Within r2SCAN with HSE06 band edges, cobalt in an interstitial position in zinc blende aluminium phosphide [F4̄3m] (remark: a lower state may be missing) is found to have a lowest stable charge state of -1 e.
Within r2SCAN molecular dynamics, a recoil event initiated on the silicon sublattice of cubic Si (silicon) [Fd3̄m] (144-atom cell, T = 0 K, struck atom bound to 4 Si atoms, initial momentum tilted about 3° from [110] and 37° from the direction of a bonding partner, Si atom 3.8 Å forward along the recoil axis at a lateral offset of 0.2 Å) (remark: not checked against measurements; may be too low, as the damage wasn't relaxed; from the kinematics of one head-on collision with a free atom) is found to have a minimum xenon ion kinetic energy to reach the recoil threshold for any stable defect of 23.6 eV and a knock-on threshold E_th (incident electron energy, any stable defect) of 153 keV.
The reaction Ru(dmbd)(CO)3 → Ru(dmbd)(CO)2* + CO* (Ru(dmbd)(CO)3 = tricarbonyl(2,3-dimethylbutadiene)ruthenium) at a full inhibitor layer of butylphosphonic acid (bound by BuPO3H2 → PC4H10O3* + ½ H2; 5.4 per nm²) on Cu (111), bare (in-plane cell area 1.48 nm²) was studied in optB88-vdW//r2SCAN+rVV10 (remark: not checked against measurements; a surface atom is drawn up, over an unknown barrier; from a constrained structure, not a true saddle; the inhibitors move aside, over an unknown barrier), where its apparent activation energy relative to the separated reactants equals 3.01 eV and its surface reaction barrier starting from the adsorbed state equals 3.61 eV.
Within r2SCAN on r2SCAN+rVV10 geometries, an F atom (bonded to W; accepting an H bond from O; one of 4 alike) of intact adsorbed WF6 on amorphous HfO₂ bearing 6.7 OH groups per square nanometer (surface coverage 0.84 nm⁻²) (remark: one small patch, and a learned potential made the glass; partly dissociated, with a bond stretched by over 18%; a bond of the surface opens) is found to have a ground-state QTAIM charge of F of -0.67 e, a Bader charge of F with the core hole (hole charge included) of 0.02 e, an adsorbate Bader electron gain in the core-hole state (overstates charge transfer) of 0.26 and an initial-state ΔBE(F 1s) range across like atoms (max − min) of 0.30 eV.
Within DD-PBE0, amorphous indium zinc oxide (2:1 In:Zn) with one O replaced by N (O site originally coordinated by three In at 2.11, 2.14 and 2.16 Å and one Zn at 2.39 Å) (remark: a learned potential made the glass; not checked against measurements, and a related check on crystals missed; one site in one model) is found to have a reaction energy ΔE for V_O (charge 0) + ½N₂ → filled site (charge -1) with E_F at the conduction band minimum (negative if favourable) of 1.27 eV and a reaction energy ΔE for V_O (charge +2) + ½N₂ → filled site (charge -1) with E_F at the conduction band minimum (negative if favourable) of 2.66 eV.
Within r2SCAN-D4//ωB97X-D3(BJ), the gas-phase dissociative electron attachment e⁻ + InH2(OMe) → InH(OMe) + H⁻ (remark: not checked against measurements) is found to have a minimum energy thermochemically required for the reaction at 0 K of 2.13 eV.
An O atom (neighbours Ga at 1.85 Å (which has 4 O), In at 2.09 Å (6 O), In at 2.11 Å (6 O)) in amorphous In-Ga-Zn-O (In:Ga:Zn = 2:2:1) (melt-quench model no. 4, without defects, 1 eV smearing, energy calibration from the experimental ZnO peak position) was studied in r2SCAN with a full core hole (remark: such values missed their lab check; a learned potential made the glass), where its O K-edge onset energy (σ = 0.25 Mb) equals 531.79 eV, its E_centroid (O K-edge XAS, 528–548 eV) equals 538.54 eV, its location of the 1st of 5 maxima in the O K-edge absorption cross-section equals 533.5 eV, its O K-edge NEXAFS peak energy (2nd peak out of 5) equals 537.8 eV, its energy of the 3rd of 5 peaks in the O K-edge XAS spectrum equals 539.5 eV and its X-ray absorption peak energy E_p (O K edge, 4th of 5 peaks) equals 543.2 eV.
Within rev-vdW-DF2, Al/Ni-terminated NiAl(110) with adsorbed NCH₂CH₂N is found to have a total net Bader charge summed over the adsorbate atoms of -2.61 e, an adsorption-induced work function shift Δφ for a surface area of 0.94 nm² per adsorbate of -0.58 eV and a highest harmonic vibrational frequency of the adsorbate of 2942 1/cm.
A P atom (bonded to 3 O of the surface) of reacted PCl3 (split into P (on O) and 3 × Cl (on Al)) on clean (0001) face of Al₂O₃ in the alpha phase (surface coverage 0.73 nm⁻²) was studied in HSE06 ΔSCF on r2SCAN+rVV10 geometries (remark: not checked against measurements; other products may be lower), where its P 2p3/2 chemical shift referenced to the phosphorus atom bonded to 3 Cl in the free PCl₃ molecule equals -1.52 eV.
Within ωB97X-D3(BJ), the transition state of the gas-phase ligand exchange AlH(CH3)2 + SiH2I2 → AlH(CH3)I + SiH2ICH3 (singlet path) is found to have a magnitude of ν_imag of 168 1/cm, a bond length d_Al–Si of the additional bond between the two reacting species of 2.82 Å, a Mayer bond order for the additional inter-reactant Al-Si bond of 0.18 and a Hirshfeld partial charge summed over the first reactant's atoms of 0.04 e.
Within r2SCAN, off-center H on Al's site in CuAl [C2/m] (the 2d Al site, cell with β = 125°) is found to have a relaxation volume V_rel calculated with a supercell of 240 lattice sites of -4.7 Å^3, a distance from the point-defect atom to the closest copper atom of 1.65 Å, an off-center displacement of the H defect atom of 1.23 Å and a QTAIM charge of the H defect atom of -0.48 e.
CHCHCCCH₂CHC on the (111) surface of iridium was studied in RPBE//rev-vdW-DF2 (remark: the same calculation in rev-vdW-DF2 missed its lab check), where its energy of formation from CH₄(g) and H₂(g) equals 8.70 eV.
the gas-phase reaction Pd(hfac)2 + H2 → PdH(hfac) + Hhfac (hfac: hexafluoroacetylacetonato) was studied in transition-state theory on ωB97M-V (remark: not checked against measurements; the saddle lies below the separated products; oxidative addition wasn't searched), where its base-10 logarithm of the per-molecule reaction rate in s⁻¹ at 200 °C and p(co-reactant) = 100 Pa equals -5.6, its base-10 logarithm of the per-molecule reaction rate in s⁻¹ at 300 °C and p(co-reactant) = 100 Pa equals -3.7 and its base-10 logarithm of the per-molecule reaction rate in s⁻¹ at 400 °C and p(co-reactant) = 100 Pa equals -2.4.
the aqueous conversion of [Mn(C2H2N3)(H2O)5]⁺ (octahedral, sextet, ligand bound by 1 ring N) to [Mn(C2H3N3)(OH)(H2O)3]⁺ (trigonal bipyramidal, sextet, ligand bound by 1 ring N, protonated at ring N) (balanced by liquid water; ligand, in any protonation state: 1,2,4-triazole) was studied in ωB97M-V/SMD//B3LYP-D4 with no outer waters (remark: not checked against measurements), where its ΔG°(25 °C) equals 28.4 kJ mol⁻¹.
the gas-phase dissociative ionization e⁻ + Mo(NtBu)2(OH)2 → Mo(NtBu)(OH)2 + NtBu⁺ (rearranged) + 2 e⁻ was studied in ωB97M-V//ωB97X-D3(BJ) (remark: not checked against measurements; a ground state's spin is unsure), where its minimum energy thermochemically required for the reaction at 0 K equals 10.37 eV.
Ca on B's site at the intrinsic stacking fault on (111) in BN [F-43m] (charge -1) was studied in r2SCAN (remark: not checked against measurements), where its dopant segregation energy at the site closest to the fault plane, taken from the side of the polar fault with the lower dopant energy, negative values meaning segregation is favored equals -0.960 eV.
The reaction C5H9O2* + H* → tBuCOOH at a full inhibitor layer of pivalic acid (bound by tBuCOOH + NH2* → C5H9O2* + NH3; 3.4 per nm²) on amorphous Si3N4 with 4.3 NH2 and 4.3 NH per nm² (1.16 nm² cell) was studied in rev-vdW-DF2//r2SCAN+rVV10 (remark: r2SCAN+rVV10 missed its lab check on layers' densities and losses; its edge-sharing tetrahedra may be unusually reactive; one patch of a glass that a learned potential made; the slab has a lower form), where its ΔE_r (products adsorbed on the surface) equals 1.58 eV, its reaction energy ΔE, products fully separated equals 3.59 eV and its desorption energy of the gaseous by-product equals 2.01 eV.
the gas-phase reaction Ir(Me-amd)(cod) → Ir(cod) + Me-amd (Me-amd: N,N'-dimethylacetamidinato, cod: 1,5-cyclooctadiene) was studied in ωB97M-V//PBE0-D3(BJ) (remark: not checked against measurements; unsure, as CCSD(T) disagrees), where its bond-breaking enthalpy at 298 K equals 459.6 kJ mol⁻¹, its free energy change ΔG for the reaction at 298 K, 1 bar equals 400 kJ mol⁻¹, its free energy change ΔG for the reaction at 500 K, 1 bar equals 356 kJ mol⁻¹ and its free energy change ΔG for the reaction at 700 K, 1 bar equals 311 kJ mol⁻¹.
Within optB86b-vdW on r2SCAN geometries, silicon hopping between interstitial positions in hexagonal Ti₂AlN [P6₃/mmc] (remark: not checked against measurements) is found to have a migration energy in the (001) plane of 0.35 eV, an E_m (3D), upper bound of 6.81 eV and a transition-state solution energy of Si, highest saddle, vs. elemental bulk Si of 1.73 eV.
the gas-phase reaction Hf(CH3O)3Cp + cyclo[NHSiH2NHSiH2] → Hf(NHSiH2NHSiH2(cyclo[CHCHCHCHCH]))(CH3O)3 (second reactant: a molecular model of a silazane ring of two Si; surface modeled: silicon nitride) was studied in transition-state theory with Eckart tunneling on PW6B95-D3(BJ)//ωB97X-D3(BJ) (remark: not checked against measurements; another of the model's groups binds in the highest saddle, which may lie too low; a structure keeps a stray imaginary mode), where its base-10 logarithm of the limiting high-pressure rate constant k_∞ in cm³ molecule⁻¹ s⁻¹ at 100 °C equals -24.4, its base-10 logarithm of the limiting high-pressure rate constant k_∞ in cm³ molecule⁻¹ s⁻¹ at 200 °C equals -22.7, its base-10 logarithm of the limiting high-pressure rate constant k_∞ in cm³ molecule⁻¹ s⁻¹ at 300 °C equals -21.6 and its base-10 logarithm of the limiting high-pressure rate constant k_∞ in cm³ molecule⁻¹ s⁻¹ at 400 °C equals -20.7.
a 4-layer stack of InSe in AbbA BccB CbbC BccB stacking (sites lettered from the bottom, anions in capitals) was studied in optB86b-vdW (remark: not checked against measurements), where its theoretical band gap E_g equals 0.70 eV.
A Ga atom (neighbours O at 1.86, 1.90 and 1.98 Å; H at 1.55 Å; nearest metal Zn at 2.86 Å; 1.55 Å from the defect) at an O vacancy holding one H (charge -1; as H on metal; the missing O was bonded to 3 Ga; nearest metals In at 1.6 Å, Zn at 1.7 Å, In at 2.6 Å, Ga at 2.7 Å and Zn at 3.9 Å) in amorphous In-Ga-Zn-O (In:Ga:Zn = 1:2:1) was studied in LAK ΔSCF on r2SCAN geometries (remark: not checked against measurements; a learned potential made the glass; metals trap two of the electrons, and in HSE06 such forms are almost never as stable as charge +1; without the cell's charged background, about 0.2 eV higher per unit of positive charge), where its Ga 2p BE shift vs. mean Ga BE of the defect-free film equals -0.14 eV.
A silicon vacancy paired with substitutional boron on the silicon site in zinc blende Si₀.₅Ge₀.₅ (atomically ordered alloy, global-minimum geometry for each charge state q) was studied in DD-r2SCAN (remark: the spin is unsure; not checked against measurements), where its relaxation volume of the defect with charge -1, electron chemical potential at the VBM equals -24.4 Å^3, its relaxation volume ΔV_rel of the -1 charge state, Fermi energy at the conduction band edge equals -21.8 Å^3, its minimum dE_f/dε over defect orientations for biaxial tensile strain in the (001) plane, q = -1, E_F at the VBM equals 153 meV/%, its max. slope of formation energy vs. (001) biaxial tensile strain across orientational variants of the defect, q = -1, E_F = VBM equals 181 meV/%, its strain sensitivity of the defect formation energy under [110] uniaxial tensile stress, signed minimum over orientations (q = -1, Fermi level at VBM) equals 73 meV/% and its max. dE_f/dε over orientations (uniaxial stress ∥ [110], tensile ε > 0, q = -1, E_F = E_VBM) equals 93 meV/%.
Rh(acac)(CO)2 adsorbed on Si-terminated MnP-type RhSi(011) (axes b < a < c) (acac: acetylacetonate) was studied in rev-vdW-DF2, where its ΔE_ZPE upon adsorption equals -0.05 eV, its total net Bader charge summed over the adsorbate atoms equals -1.26 e, its adsorption-induced work function shift Δφ for a surface area of 1.58 nm² per adsorbate equals -0.19 eV and its highest harmonic vibrational frequency of the adsorbate equals 3094 1/cm.
Within binary-encounter-Bethe (BEB) theory on Hartree-Fock orbitals with an ωB97M-V threshold, gaseous c-C4H6F2 (name: 1,1-difluorocyclobutane) (remark: not checked against measurements) is found to have a total ionization cross section at an incident electron energy of 12 eV of 0.0540 Å², a total ionization cross section at an incident electron energy of 15 eV of 0.537 Å², a total ionization cross section at an incident electron energy of 20 eV of 2.15 Å², a total ionization cross section at an incident electron energy of 30 eV of 5.49 Å², a total ionization cross section at an incident electron energy of 50 eV of 8.91 Å² and a total ionization cross section at an incident electron energy of 70 eV of 10.1 Å².
Within scalar-relativistic r2SCAN, an isolated neutral Mg–Ti atom pair (lowest electronic state found, head-on collision, vs. center-of-mass energy) (remark: not checked against measurements; r2SCAN's free Ti atom has a configuration that isn't the lowest in CCSD(T)) is found to have a minimum internuclear distance at a collision energy of 1 eV of 2.125 Å, a minimum internuclear distance at a collision energy of 3 eV of 1.861 Å, a minimum internuclear distance at a collision energy of 10 eV of 1.499 Å, a minimum internuclear distance at a collision energy of 30 eV of 1.195 Å and a minimum internuclear distance at a collision energy of 100 eV of 0.904 Å.
Within ωB97X-D3(BJ), an intermediate of the gas-phase ligand exchange HfCl4 + AlH(CH3)2 → HfHCl3 + Al(CH3)2Cl (singlet, with both the old and the new bonds) is found to have an entropy change from the isolated reactants at 298 K and 1 bar of -174.7 J/(mol K), a bond length d_Hf–Al of the additional bond between the two reacting species of 2.76 Å, a Mayer bond order for the additional inter-reactant Hf-Al bond of 0.24, a bond length d_Hf–C of the additional bond between the two reacting species of 2.63 Å, a Mayer bond order for the additional inter-reactant Hf-C bond of 0.33 and a Hirshfeld partial charge summed over the first reactant's atoms of -0.13 e.
gaseous Au(C2H4) (name: (ethylene)gold) was studied in ωB97M-V//ωB97X-D3(BJ) (remark: not checked against measurements), where its vertical IE equals 6.88 eV, its adiabatic IE equals 6.65 eV and its vertical EA equals 0.70 eV.
A Ga atom (bonded to 5 O; 3.50 Å from the defect) at an O vacancy (charge +2; the missing O was bonded to 3 Ga; nearest metals Ga at 2.3 Å, Ga at 2.3 Å, Ga at 2.6 Å, Ga at 2.8 Å and Ga at 3.5 Å) in amorphous Ga-Zn oxide (Ga:Zn = 5:1) was studied in HSE06 on r2SCAN geometries (remark: such values missed their lab check; a learned potential made the glass), where its C_Q(⁷¹Ga) equals -12.8 MHz.
Within RPBE//rev-vdW-DF2, Al/Co-terminated CoAl(110) with adsorbed Al(CH₃)Cl (remark: the same calculation in rev-vdW-DF2 missed its lab check) is found to have a formation energy (reference phases: Al(s), CH₄(g), HCl(g), H₂(g)) of -1.46 eV.
An S atom (in OS; bonded to O, and to 2 Ru of the surface) of reacted SOCl2 (split into OS (on Ru) and 2 × Cl (on Ru)) on Ru(0001)-(2×2) with 0.25 ML of O in hcp sites (surface coverage 0.99 nm⁻²) was studied in PBEsol ΔSCF on r2SCAN+rVV10 geometries (remark: not checked against measurements; other products may be lower), where its S 2p3/2 XPS chemical shift with respect to S bound to O and 2 Cl in gas-phase SOCl₂, aligned to the vacuum level by adding the adsorbate-free surface's work function equals -5.84 eV.
Within HSE06 ΔSCF on r2SCAN geometries, a random atom in amorphous In-Ga-Zn-O (In:Ga:Zn = 1:1:4) (defects: none) (remark: not checked against measurements; a learned potential made the glass) is found to have a ΔBE(Zn 2p) relative to the Zn mean in the defect-free film (min of 8 sites) of -0.20 eV, a maximum ΔE_B(Zn 2p) over 8 sites, referenced to the mean for Zn in the defect-free film of 0.42 eV and a 1σ of the Zn 2p CLS (N = 8 sites) of 0.20 eV.